Computed values

We ran r²SCAN on monoclinic HfAu4In (space group No. 12) and found that its unscreened plasma energy of free electrons is 3.71 eV, its least unscreened plasma energy over polarisations is 2.84 eV, its lowest plasmon is 11.72 eV, its plasmonic quality −ε1/ε2 at 633 nm is 0.02, its sunlight absorbed by an opaque piece is 41 % and its daylight through a 10 nm film is 17 %.

We ran r²SCAN on tetragonal YZr2Rh2 (space group No. 139) and found that its unscreened plasma energy of free electrons is 3.30 eV, its least unscreened plasma energy over polarisations is 3.17 eV, its lowest plasmon is 12.73 eV, its sunlight absorbed by an opaque piece is 48 %, its daylight through a 10 nm film is 28 % and its width of hyperbolic range is 0.00 eV.

When cubic Li3Ag2Ge3 (space group No. 224) is calculated with r²SCAN, the unscreened plasma energy of free electrons is 4.47 eV, the lowest plasmon is 13.56 eV, the plasmonic quality −ε1/ε2 at 633 nm is 1.1, the sunlight absorbed by an opaque piece is 26 %, the daylight through a 10 nm film is 22 % and the mean interband ε2 from 800 to 2500 nm is 51.

We ran r²SCAN on hexagonal TiMnSi (space group No. 189) and found that its unscreened plasma energy of free electrons is 2.22 eV, its least unscreened plasma energy over polarisations is 1.55 eV, its lowest plasmon is 18.81 eV, its plasmonic quality −ε1/ε2 at 633 nm is 0.06, its sunlight absorbed by an opaque piece is 46 % and its daylight through a 10 nm film is 27 %.

When orthorhombic Ga3Sn (space group No. 63) is calculated with r²SCAN, the unscreened plasma energy of free electrons is 10.05 eV, the least unscreened plasma energy over polarisations is 9.31 eV, the lowest plasmon is 13.59 eV, the plasmonic quality −ε1/ε2 at 633 nm is 1.7, the sunlight absorbed by an opaque piece is 11 % and the daylight through a 10 nm film is 10 %.

We ran r²SCAN on Sc6SiP2S3 (space group C2/m) and found that its unscreened plasma energy of free electrons is 4.33 eV, its least unscreened plasma energy over polarisations is 4.13 eV, its lowest plasmon is 18.27 eV, its sunlight absorbed by an opaque piece is 58 %, its daylight through a 10 nm film is 43 % and its width of hyperbolic range is 0.00 eV.

We ran r²SCAN on orthorhombic ScIn2S4 (space group No. 74) and found that its unscreened plasma energy of free electrons is 2.92 eV, its lowest plasmon is 16.68 eV, its sunlight absorbed by an opaque piece is 72 %, its daylight through a 10 nm film is 86 %, its width of hyperbolic range is 0.00 eV and its mean interband ε2 from 800 to 2500 nm is 3.9.

When hexagonal Co2TiSn (space group No. 194) is calculated with r²SCAN, the unscreened plasma energy of free electrons is 1.86 eV, the least unscreened plasma energy over polarisations is 1.72 eV, the lowest plasmon is 14.66 eV, the sunlight absorbed by an opaque piece is 46 %, the daylight through a 10 nm film is 19 % and the width of hyperbolic range is 0.00 eV.

When tetragonal ZnAlSn (space group No. 129) is calculated with r²SCAN, the unscreened plasma energy of free electrons is 9.42 eV, the least unscreened plasma energy over polarisations is 9.25 eV, the lowest plasmon is 13.79 eV, the plasmonic quality −ε1/ε2 at 633 nm is 1.5, the sunlight absorbed by an opaque piece is 14 % and the daylight through a 10 nm film is 9 %.

When rhombohedral Mg4Rh2CuAu (space group No. 166) is calculated with r²SCAN, the unscreened plasma energy of free electrons is 5.98 eV, the least unscreened plasma energy over polarisations is 5.83 eV, the lowest plasmon is 11.41 eV, the plasmonic quality −ε1/ε2 at 633 nm is 0.78, the sunlight absorbed by an opaque piece is 31 % and the daylight through a 10 nm film is 37 %.

When tetragonal ZnGa5Bi (space group No. 123) is calculated with r²SCAN, the unscreened plasma energy of free electrons is 8.59 eV, the least unscreened plasma energy over polarisations is 8.18 eV, the lowest plasmon is 13.62 eV, the plasmonic quality −ε1/ε2 at 633 nm is 2.0, the sunlight absorbed by an opaque piece is 13 % and the daylight through a 10 nm film is 11 %.

When Ca2NiSn3 (space group Cm) is calculated with r²SCAN, the unscreened plasma energy of free electrons is 3.29 eV, the least unscreened plasma energy over polarisations is 3.13 eV, the lowest plasmon is 13.07 eV, the plasmonic quality −ε1/ε2 at 633 nm is 0.03, the sunlight absorbed by an opaque piece is 43 % and the daylight through a 10 nm film is 24 %.

We ran r²SCAN on orthorhombic Fe3Co3Ga2 (space group No. 47) and found that its unscreened plasma energy of free electrons is 4.90 eV, its least unscreened plasma energy over polarisations is 4.57 eV, its lowest plasmon is 16.72 eV, its plasmonic quality −ε1/ε2 at 633 nm is 0.10, its sunlight absorbed by an opaque piece is 39 % and its daylight through a 10 nm film is 23 %.

When tetragonal BaIn6Sn (space group No. 123) is calculated with r²SCAN, the unscreened plasma energy of free electrons is 4.96 eV, the least unscreened plasma energy over polarisations is 2.38 eV, the lowest plasmon is 10.77 eV, the plasmonic quality −ε1/ε2 at 633 nm is 0.14, the sunlight absorbed by an opaque piece is 33 % and the daylight through a 10 nm film is 16 %.

We ran r²SCAN on rhombohedral Zr2BiS (space group No. 160) and found that its unscreened plasma energy of free electrons is 4.20 eV, its least unscreened plasma energy over polarisations is 3.94 eV, its lowest plasmon is 18.21 eV, its sunlight absorbed by an opaque piece is 43 %, its daylight through a 10 nm film is 21 % and its width of hyperbolic range is 0.00 eV.

When orthorhombic La5Sn11 (space group No. 71) is calculated with r²SCAN, the unscreened plasma energy of free electrons is 3.64 eV, the least unscreened plasma energy over polarisations is 1.73 eV, the lowest plasmon is 13.18 eV, the plasmonic quality −ε1/ε2 at 633 nm is 0.17, the sunlight absorbed by an opaque piece is 38 % and the daylight through a 10 nm film is 23 %.

We ran r²SCAN on tetragonal La2NbRh4As3 (space group No. 115) and found that its unscreened plasma energy of free electrons is 1.70 eV, its least unscreened plasma energy over polarisations is 1.55 eV, its lowest plasmon is 14.98 eV, its sunlight absorbed by an opaque piece is 51 %, its daylight through a 10 nm film is 24 % and its width of hyperbolic range is 0.00 eV.

When tetragonal Zr4MoZn3 (space group No. 123) is calculated with r²SCAN, the unscreened plasma energy of free electrons is 3.47 eV, the least unscreened plasma energy over polarisations is 2.73 eV, the lowest plasmon is 15.59 eV, the sunlight absorbed by an opaque piece is 44 %, the daylight through a 10 nm film is 21 % and the width of hyperbolic range is 0.00 eV.

When orthorhombic ThSiH (space group No. 63) is calculated with r²SCAN, the unscreened plasma energy of free electrons is 5.05 eV, the least unscreened plasma energy over polarisations is 4.16 eV, the lowest plasmon is 15.61 eV, the plasmonic quality −ε1/ε2 at 633 nm is 0.23, the sunlight absorbed by an opaque piece is 42 % and the daylight through a 10 nm film is 36 %.

When tetragonal Y2PdAl8 (space group No. 123) is calculated with r²SCAN, the unscreened plasma energy of free electrons is 5.00 eV, the least unscreened plasma energy over polarisations is 3.14 eV, the lowest plasmon is 15.18 eV, the sunlight absorbed by an opaque piece is 41 %, the daylight through a 10 nm film is 16 % and the width of hyperbolic range is 0.00 eV.

We ran r²SCAN on Ti2MoNi (space group P4/mmm) and found that its unscreened plasma energy of free electrons is 4.61 eV, its least unscreened plasma energy over polarisations is 4.02 eV, its lowest plasmon is 12.04 eV, its sunlight absorbed by an opaque piece is 37 %, its daylight through a 10 nm film is 15 % and its width of hyperbolic range is 0.00 eV.

When Ni3Cu2 (space group R-3m) is calculated with r²SCAN, the unscreened plasma energy of free electrons is 5.39 eV, the least unscreened plasma energy over polarisations is 4.17 eV, the lowest plasmon is 10.99 eV, the plasmonic quality −ε1/ε2 at 633 nm is 0.77, the sunlight absorbed by an opaque piece is 27 % and the daylight through a 10 nm film is 23 %.

We ran r²SCAN on PdCu6Ga (space group P-6m2) and found that its unscreened plasma energy of free electrons is 6.13 eV, its least unscreened plasma energy over polarisations is 5.83 eV, its lowest plasmon is 11.21 eV, its plasmonic quality −ε1/ε2 at 633 nm is 0.89, its sunlight absorbed by an opaque piece is 27 % and its daylight through a 10 nm film is 25 %.

When tetragonal YIrPO (space group No. 129) is calculated with r²SCAN, the unscreened plasma energy of free electrons is 3.67 eV, the least unscreened plasma energy over polarisations is 0.64 eV, the lowest plasmon is 4.63 eV, the interband onset is 0.57 eV, the width of clear window above plasmon is 0.00 eV and the sunlight absorbed by an opaque piece is 63 %.

When delta3-MoN is calculated with r²SCAN, the unscreened plasma energy of free electrons is 3.41 eV, the least unscreened plasma energy over polarisations is 3.33 eV, the lowest plasmon is 13.46 eV, the plasmonic quality −ε1/ε2 at 633 nm is 0.16, the sunlight absorbed by an opaque piece is 39 % and the daylight through a 10 nm film is 24 %.

When Mg6RhBi2 (space group P-62m) is calculated with r²SCAN, the unscreened plasma energy of free electrons is 4.29 eV, the least unscreened plasma energy over polarisations is 4.13 eV, the lowest plasmon is 13.01 eV, the plasmonic quality −ε1/ε2 at 633 nm is 0.03, the sunlight absorbed by an opaque piece is 45 % and the daylight through a 10 nm film is 28 %.

We ran r²SCAN on monoclinic Ti2TaPd8 (space group No. 12) and found that its unscreened plasma energy of free electrons is 3.08 eV, its least unscreened plasma energy over polarisations is 2.50 eV, its lowest plasmon is 9.95 eV, its sunlight absorbed by an opaque piece is 43 %, its daylight through a 10 nm film is 16 % and its width of hyperbolic range is 0.00 eV.

When cubic ScRhPdSb (space group No. 216) is calculated with r²SCAN, the unscreened plasma energy of free electrons is 4.13 eV, the lowest plasmon is 14.16 eV, the sunlight absorbed by an opaque piece is 51 %, the daylight through a 10 nm film is 35 % and the mean interband ε2 from 800 to 2500 nm is 18.

When orthorhombic CaY2Te3 (space group No. 71) is calculated with r²SCAN+rVV10, the unscreened plasma energy of free electrons is 4.42 eV, the least unscreened plasma energy over polarisations is 3.70 eV, the lowest plasmon is 1.81 eV, the width of clear window above plasmon is 0.00 eV, the sunlight absorbed by an opaque piece is 54 % and the daylight through a 10 nm film is 82 %.

When orthorhombic Ti4Mo2Si5 (space group No. 72) is calculated with r²SCAN, the unscreened plasma energy of free electrons is 2.45 eV, the least unscreened plasma energy over polarisations is 1.18 eV, the lowest plasmon is 19.75 eV, the sunlight absorbed by an opaque piece is 47 %, the daylight through a 10 nm film is 22 % and the width of hyperbolic range is 0.00 eV.

When orthorhombic HfRh2 (space group No. 65) is calculated with r²SCAN, the unscreened plasma energy of free electrons is 4.70 eV, the least unscreened plasma energy over polarisations is 3.50 eV, the lowest plasmon is 10.47 eV, the sunlight absorbed by an opaque piece is 42 %, the daylight through a 10 nm film is 20 % and the width of hyperbolic range is 0.00 eV.

When orthorhombic La3Au4Al4 (space group No. 71) is calculated with r²SCAN, the unscreened plasma energy of free electrons is 4.07 eV, the least unscreened plasma energy over polarisations is 3.10 eV, the lowest plasmon is 12.25 eV, the plasmonic quality −ε1/ε2 at 633 nm is 0.23, the sunlight absorbed by an opaque piece is 41 % and the daylight through a 10 nm film is 34 %.